Calculated properties

Task: estimate the r2SCAN+rVV10 result for an isolated slab with 2 metal-atom layers built from bulk P42/nmc ZrO2 in the (101) orientation (indexing cell 3.6 Å × 3.6 Å × 5.2 Å, H2O uptake of 4 per 45 Å² per side) (remark: not checked against measurements).
Answer: average metal–OH bond length of surface μ_3-OH 2.38 Å, average Bader charge per surface OH group with 3 cation neighbors -0.72 e, average metal–H2O bond length of surface μ_1-H2O 2.47 Å and average Bader charge of surface H2O bonded to 1 cation -0.02 e

Q: What does r2SCAN give for CsCl-type LaAg in Pm-3m (cell and coordinates from the r²SCAN meta-GGA) (remark: the lattice has imaginary phonons at 295 K in one or more functionals)?
A: The ρλ at constant λ is 12.2 ×10⁻¹⁶ Ω m².

Task: estimate the r2SCAN result for symmetric [1-210] tilt GB on the (30-32) plane in hcp Os (remark: not checked against measurements).
Answer: work of separation, W_sep 5.70 J/m²

Q: What does DD-PBE0 on HSE06 geometries give for the Va(Si) defect in zinc-blende Si0.5Ge0.5 in F-43m (an ordered alloy, charge -3, spin 1/2, about C2v symmetry, nucleus: Si with 4 Ge at 2.40 to 2.42 Å, 6.32 Å from the atom with the most spin, mean of 2 alike) (remark: the isotropic part lacks core polarization)?
A: The ²⁹Si Fermi contact term is -10.7 MHz and the ²⁹Si dipolar hyperfine coupling T (A∥ = a_iso + 2T) is -2.14 MHz.

Task: estimate the HSE06 result for CaAg2Ge2 in I4/mmm (remark: not checked against measurements).
Answer: ballistic conductance per unit area across the (001) plane 0.552 ×10¹⁵ S/m², ballistic conductance per unit area across the (100) plane 0.421 ×10¹⁵ S/m², ballistic conductance per unit area across the (110) plane 0.442 ×10¹⁵ S/m², ballistic conductance per unit area across the (101) plane 0.449 ×10¹⁵ S/m², ballistic conductance per unit area across the (111) plane 0.446 ×10¹⁵ S/m² and average Sharvin conductance per unit area over all plane orientations 0.477 ×10¹⁵ S/m²

Q: What does HSE06 ΔSCF on r2SCAN+rVV10 geometries give for a Cl atom (in Cl3Hf; bonded to Hf; one of 3 alike) of the adsorbed product of the step O-H* + HfCl4 → O-HfCl3* + HCl on α-cristobalite SiO2(101) with 2.4 OSiMe3 and 2.4 OH per nm² (coverage 0.61 per nm²) (remark: its lab check passed, but had no case like this; one of several forms of this termination; the product may have lower forms)?
A: The Cl 2p3/2 core-electron binding energy (CEBE) from the adsorbate-free substrate's vacuum level on a scale anchored to one measured line is 204.52 eV.

Task: estimate the LAK on r2SCAN geometries result for an In atom (with a share of the trapped electrons; neighbours O at 2.02, 2.11, 2.12 and 2.19 Å; nearest metal Zn at 2.96 Å; 2.21 Å from the defect) at an O vacancy holding one H (charge -1; as H on metal; the missing O was bonded to 3 In and 1 Ga; nearest metals Ga at 1.6 Å, In at 2.2 Å, In at 2.4 Å, In at 2.5 Å and Ga at 3.4 Å) in amorphous mixed oxide of indium, gallium and zinc in the atomic proportions 2:1:2 (remark: such values missed their lab check, which had only other elements; a learned potential made the glass; the structure isn't a minimum in HSE06; it may ionize in a larger cell; metals trap two of the electrons, and in HSE06 such forms are almost never as stable as charge +1; the sign means little, as η is near 1).
Answer: quadrupole coupling constant C_Q of ¹¹⁵In -253 MHz and quadrupolar asymmetry parameter ηQ 0.93

Q: What does r2SCAN give for polar orthorhombic (Pca21) ZrO2 with Fe on 18.8% of the cation sites and compensating vacancies on 4.69% of the O sites (stress-free, one quasi-random Zr26Fe6O61 cell) (remark: not checked against measurements)?
A: The calculated bandgap energy (counting any defect levels) is 1.46 eV.

Task: estimate the rev-vdW-DF2 result for stepped Ir(211) with one Ir atom at a depth of 2.2 Å replaced by Ga (remark: this method missed its lab check on pure metals).
Answer: energy change on replacing one iridium atom with gallium drawn from gaseous GaH3 less 3/2 H2, the removed atom going to solid iridium -2.13 eV and seg. energy (ref. like site at depth 4.6 Å, negative favors this site) -0.50 eV

Task: estimate the HSE06 result for interstitial H near the interface of amorphous Al2O3 on amorphous InGaZn4O7 (6.9 Å into the amorphous InGaZn4O7 from interface 2, bonded to 1 O at charge +1, bonded to 1 In + 1 Zn at charge -1) (remark: one site in one model; one charge is only metastable; the glass itself may hold the carrier; includes a wider rearrangement of the stack; this method missed its lab check; includes rebonding).
Answer: ΔQ = (Σ mi ΔR_i²)^½ between charge states +1 and -1 12.7 amu^½ Å

Task: estimate the PBEsol result for the aluminum adatom on a (111)-oriented, Al/Zr-terminated surface of CrB-structure ZrAl (unreconstructed surface, lowest-energy termination) (remark: the same calculation in r2SCAN missed its lab check on pure metals' adatoms).
Answer: diffusion barrier Em along [10-1] 0.88 eV, sum of formation and migration energies for diffusion along [10-1], stoichiometric composition at 300 °C 1.47 eV, diffusion barrier Em perpendicular to [10-1] 1.11 eV and activation energy for diffusion perpendicular to [10-1] (formation + migration), stoichiometric crystal at 300 °C 1.70 eV

Q: What does PBEsol on r2SCAN+rVV10 geometries give for a metal-ferroelectric-metal stack of (001)-oriented Pca2_1 Hf0.5Zr0.5O2 and Si-terminated CoSi2(001) at zero bias (10-cation-layer single-domain film, chemically ordered alloy, fluorite-type CoSi2 electrodes strained to match it, atomically abrupt interfaces, cubic fluorite as the polarization reference) (remark: not checked against measurements; the electrode is strained by up to 5.1%)?
A: The out-of-plane E-field in the film (negative if depolarizing) is -0.1 MV/cm.

Q: What does HSE06 on r2SCAN geometries give for an O atom (bonded to 4 In at 2.15 to 2.32 Å) in In2O3 in the amorphous state (defect-free, melt-quenched sample 1) (remark: such values missed their lab check; a learned potential made the glass; the sign means little, as η is near 1)?
A: The ¹⁷O C_Q is -1.45 MHz.

Task: estimate the r2SCAN+rVV10 result for Mn adatom on freestanding pristine h-BN monolayer, biaxially stretched by 4% (saddle-point geometry for through-sheet diffusion).
Answer: magnitude of z relative to the sheet midplane 0.11 Å, Bader effective charge of Mn, positive for electron loss 0.94 e, Mn magnetic moment (Hirshfeld) 3.14 Bohr magnetons, net spin magnetization 3 Bohr magnetons, shortest Mn-N distance 1.85 Å and shortest Mn-B distance 1.90 Å

Q: What does HSE06 give for vanadium on the Hf site in monoclinic hafnium oxide?
A: The dNN(V–O) at q = -2 is 2.03 Å and the V off-site displacement, q = -2 is 0.21 Å.

Task: estimate the r2SCAN+rVV10 result for CO on clean NiSi(010) (Pnma setting, b the shortest axis) (not dissociated, surface concentration 0.89E14 cm-2) (remark: not checked against measurements; the thin slab distorts; the surface is metastable, as it has a lower form).
Answer: adsorption energy, negative when adsorption is favourable -1.46 eV

Q: What does transition-state theory with Eckart tunneling on r2SCAN-D4//ωB97X-D3(BJ) give for the gas-phase insertion Si(CH3)3(N(CH3)2) + SiH2 → CH3N(CH3)Si(CH3)2SiH2CH3 (remark: the same calculation in ωB97M-V missed its lab check on rates; may be far slower at low pressure)?
A: The base-10 logarithm of the limiting high-pressure rate constant k∞ in cm³ molecule⁻¹ s⁻¹ at 100 °C is -15.6, the base-10 logarithm of the limiting high-pressure rate constant k∞ in cm³ molecule⁻¹ s⁻¹ at 200 °C is -15.5, the base-10 logarithm of the limiting high-pressure rate constant k∞ in cm³ molecule⁻¹ s⁻¹ at 300 °C is -15.4 and the base-10 logarithm of the limiting high-pressure rate constant k∞ in cm³ molecule⁻¹ s⁻¹ at 400 °C is -15.3.

Task: estimate the RPBE//rev-vdW-DF2 result for the reaction Al(CH3CH(CH2)CH3)(EtCp)* → Al(CH3CH(CH2)CH3)* + (EtCp)* on Al/Ni-terminated NiAl(110) (remark: this method puts whole depositions too far uphill).
Answer: reaction energy with each species adsorbed separately 0.05 eV

Q: What does LDA give for perovskite BaSnO3 ((001) film at -3% biaxial strain, space group I4/mcm, pseudocubic axes a ≤ b) (remark: the same calculation in r2SCAN+rVV10 missed its lab check; r2SCAN+rVV10 missed a lab check of how strain shifts anatase's soft mode)?
A: The wavenumber of the soft transverse optical phonon polarised along a is 147 cm⁻¹, the soft phonon frequency for polarization along b is 147 cm⁻¹, the frequency of the soft mode polarized along c is 218 cm⁻¹, the soft-mode share of the a-axis lattice permittivity is 0.20, the proportion of the ionic dielectric response along b arising from the soft phonon is 0.20 and the Δε_soft/ε_ion along c is 0.90.

Q: What does LAK with a full core hole on r2SCAN geometries give for an O atom (neighbours Ga at 1.98 Å (which has 5 O), In at 2.16 Å (4 O), In at 2.22 Å (6 O), In at 2.32 Å (6 O)) in a-InGaZnO4 (cooling rate 3 K/ps) (defect-free melt-quenched model 2, after rearrangement to a lower-energy configuration, 1 eV broadening, energies calibrated against the measured peak of ZnO) (remark: such values missed their lab check; a learned potential made the glass)?
A: The O K-edge XANES onset energy at σ = 0.25 Mb is 531.96 eV, the centre of gravity of the oxygen K-edge X-ray absorption spectrum over 528–548 eV is 538.06 eV, the photon energy of the 1st of 3 absorption maxima at the oxygen K edge is 533.5 eV, the O K-edge absorption peak energy (2nd of 3 peaks) is 535.3 eV and the O K-edge XANES peak position (peak 3 of 3) is 537.4 eV.

Task: estimate the r2SCAN-D4//PBE0-D3(BJ) result for the gas-phase reaction iPr-dad → CH3CH(CH3)NCHCHNH + CH3CHCH2 (iPr-dad: 1,4-diisopropyl-1,4-diazabutadiene) (remark: not checked against measurements).
Answer: ΔHr(T = 298 K) 98.4 kJ/mol

Q: What does PBEsol give for the Al adatom on Al-terminated D022 Al3Nb(110) (ideal cut, lowest-energy termination) (remark: the same calculation in r2SCAN missed its lab check on pure metals' adatoms)?
A: The diffusion barrier Em along [-110] is 0.87 eV, the sum of formation and migration energies for diffusion along [-110], stoichiometric composition at 300 °C is 1.47 eV, the diffusion barrier Em perpendicular to [-110] is 0.90 eV and the activation energy for diffusion perpendicular to [-110] (formation + migration), stoichiometric crystal at 300 °C is 1.51 eV.

Q: What does rev-vdW-DF2//r2SCAN+rVV10 give for the reaction Al* + 3 CH3COOH(g) → Al vacancy holding 3 H + Al(CH3COO)3(g) at a top Al atom (originally bonded to 3 O) on pristine α-Al2O3(0001) (A = 1.37 nm² per surface cell) (remark: r2SCAN+rVV10 missed its lab check on which materials etch)?
A: The ΔE_rxn per atom removed (overall reaction) is -2.13 eV.

Q: What does ωB97X-D3(BJ) give for an intermediate of the gas-phase oxidative addition Rh(C2H4)Cp + SiH2Cl2 → Rh(SiH2Cl)(C2H4)CpCl (off-pathway species, S = 0, with both reactant-side and product-side bonds)?
A: The entropy relative to the separated reactants at 298 K and 1 bar is -171.6 J/(mol K) and the total Hirshfeld charge of the reactant 1 fragment is 0.06 e.